Simulation summary

formula  space group  theory  remark  heat of formation [eV atom⁻¹]
orthorhombic hafnium arsenide HfAs  Cmcm  PBEsol  -  -1.00
CoNi3Cu2Al6  P4mm  r²SCAN  -  -0.51
triclinic intermetallic PdFeCu3Ni2  P1  MACE-MPA-0 (machine-learned potential)  -  0.01
tetragonal intermetallic CaScTiPt2  I-4m2  r2SCAN+SOC  -  -0.96
tetragonal zirconium tantalum niobium silicide Zr4TaNbSi4  P4/m  LAK  -  -0.86
orthorhombic intermetallic MoW3Pt8  Immm  r²SCAN  -  -0.16
orthorhombic intermetallic Mg2LaPt  Cmcm  SevenNet-l3i5 (machine-learned potential)  -  -0.72
Ba2Pt  R-3m  LDA  doubtful: it includes the strain energy of another functional's geometry  -0.60
Au2In3  P-3m1  vdW-DF-cx  doubtful: it includes the strain energy of another functional's geometry  -0.15
rhombohedral GeMn6Si3  R3m  PBEsol  -  -0.26
RhNiCuZn  F-43m  r²SCAN  -  -0.11
triclinic S5Se3  P1  PBEsol+D3(BJ)  -  0.01